Computed values

Within r2SCAN+D3(BJ), Sb3S3O2 (I4/mmm) (-4.5% isotropic strain within the (001) plane) is found to have a calculated band gap of 0.00 eV. Within HSE06+D3, cinnabar (HgS) (P3221) (+1.5% shear strain between [1-100] and [11-20]) is found to have a calculated band gap of 2.56 eV. Experiment gives unstrained HgS (cinnabar (alpha), P3121) a band gap of 2.1 eV (direct). Co2Ag2Ir3 (Cm) was studied in LDA, where its calculated band gap equals 0.00 eV. CsK2MnSe4 (I-42m) (spins parallel) was studied in AM05, where its calculated band gap equals 0.66 eV. NCl (Fm-3m) was studied in r2SCAN+rVV10, where its calculated band gap equals 0.00 eV. Within B3LYP, LaPtSbO6 (P312) (-0.8% isotropic strain within the (10-10) plane) is found to have a calculated band gap of 4.50 eV. Sr3NiO (Pm-3m) was studied in LDA+U, where its calculated band gap equals 0.00 eV. LaIrAl6 (P4/mmm) was studied in vdW-DF2, where its calculated band gap equals 0.00 eV.